Calculated properties

When Pt1 Se4 Sn1 (#12) is calculated with rev-vdW-DF2, the V/N is 24 A^3/atom.